We ran r2SCAN on HSE06 geometries on interstitial H (Hᵢ) in m-zirconia (charge 0, spin 1/2, about C1 symmetry, nucleus: Zr with 7 O at 2.08 to 2.26 Å, 3.24 Å from the atom with the most spin) (remark: not checked against measurements; this charge is never the stable one) and found that its e²qQ/h (⁹¹Zr) is -14.3 MHz.
We ran DD-PBE0 on HSE06 geometries on O-site C (C_{O}) in ordered Hf₀.₅Zr₀.₅O₂ (space group Pc) (polar orthorhombic phase, Hf and Zr in alternate (001) planes, charge -1, spin 1/2, on the O site with 2 Hf and 2 Zr at a mean 2.19 Å, about C1 symmetry, nucleus: Zr with 6 O at 2.04 to 2.32 Å and 1 C at 2.19 Å, 2.19 Å from the atom with the most spin) (remark: this charge is never the stable one) and found that its e²qQ/h (⁹¹Zr) is -19.8 MHz and its spin density integrated over the atom's Voronoi cell is 0.070 electrons.